Al_Si substitution at the coincidence-site-lattice interface between tetragonal MoSi2(110) and a graphene bilayer, area per solute 0.71 nm², commensurate at 4:13 surface cells, twist angle of 13.9°, in-plane strains of 2.1% and 1.8% in the graphene
functional: r²SCAN+rVV10
remark: not checked against measurements; an idealized interface, with no sites tried inside the graphene
segregation energy from a substitutional site in bulk MoSi2 (negative if bound) (most stable site): -0.28 eV

Cu_Si substitutional defect at the coincidence-site interface of tetragonal-phase MoSi2(110) and Ti-terminated TiN(111), substituting on the most open Si site, one solute atom per 0.71 nm², matched at 4:9 surface cells, rotated by 0.1°, TiN strained by 0.9% and 0.6%
functional: r²SCAN
remark: not checked against measurements; an idealized interface, with no sites tried inside the TiN
segregation energy from a substitutional site in bulk MoSi2 (negative if bound): -0.13 eV